DFT results

Compound & Symmetry & System & Theory & Remark & ΔEB(O 1s) relative to the same site in the perfect lattice [eV] & O 1s BE shift referenced to the mean over O sites in the pristine host [eV] \\
\hline
InGaZnO4 & P2/m & Zn_{Ga}–H_{i} center, Ga and Zn ordered in rows, charge 0, atom: O with 1 Ga at 1.86 Å and 3 Zn at 1.94 to 2.23 Å, 1.9 Å from the defect & HSE06 ΔSCF on r2SCAN geometries & such values missed their lab check & -0.39 & -0.12 \\